[GGA-PBEsol] monoclinic RuPtGeSi (100) surface in P2_1, 9.6 Å thick layer (remark: doubtful: it includes the strain energy of another functional's geometry): surface energy = 1.1 J/m²
[MS2] hcp Zn in P63/mmc, (0001) surface, 7.4 Å film: surface energy = 0.5 J/m² [measured: surface energy = 0.575 J/m² (hcp, single crystal, (0001) face, cleavage)]
[EAM (force field)] orthorhombic TiW intermetallic in Cmmm, (100)-oriented surface, 4.7 Å thick layer: surface energy = 2.3 J/m²
[DFT-LDA] orthorhombic chromium tetraboride (110) surface in Immm, 4.9 Å thick layer (remark: doubtful: it includes the strain energy of another functional's geometry): surface energy = 2.9 J/m²
[GGA-PBE] rock-salt ScP in Fm-3m, (001) surface, 13.3 Å film: surface energy = 0.7 J/m²
[GGA-PBE] tetragonal ordered ZnS0.8Te0.2 (100) surface in I-4m2, 7.8 Å thick layer (remark: doubtful: it includes the strain energy of another functional's geometry): surface energy = 0.3 J/m²
[WC] cubic LiMg2Pt intermetallic in Fm-3m, (110)-oriented surface, 4.5 Å thick layer (remark: doubtful: it includes the strain energy of another functional's geometry): surface energy = 1.0 J/m²
[GGA-PBEsol] rhombohedral ordered Cd0.4Hg0.2Zn0.4S (11-20) surface in R3m, 6.0 Å thick layer: surface energy = 0.4 J/m²